{"formula": "Mo5Si3 (pentamolybdenum trisilicide)", "sg": "I4/mcm", "case": "W5Si3-type, uniaxial tension along [001], other stress components relaxed", "xc": "DFT (r2SCAN)", "remark": "past the first instability in r2SCAN", "distance between the Mo-Mo neighbours that the load stretches most (at 10% tensile strain) [Å]": 2.692, "distance between the Mo-Mo neighbours that the load stretches most (at 12.5% tensile strain) [Å]": 2.753, "distance between the Mo-Mo neighbours that the load stretches most (at 15% tensile strain) [Å]": 2.814, "distance between the Mo-Mo neighbours that the load stretches most (at 17.5% tensile strain) [Å]": 2.875, "distance between the Mo-Mo neighbours that the load stretches most (at 20% tensile strain) [Å]": 2.937, "distance between the Mo-Mo neighbours that the load stretches most (at 22.5% tensile strain) [Å]": 2.998}